First-principles data

With DFT-r2SCAN, we obtain for a (110) film of LiCl (about 12 Å thick, with Cu for the outermost Li) an ionization energy of 6.8 eV.